First-principles data

Calculations on Cu on Co's site in Co [Fm-3m] (108-site supercell) with DFT (r2SCAN) yield a magnetic moment of Cu of 0.03 μB.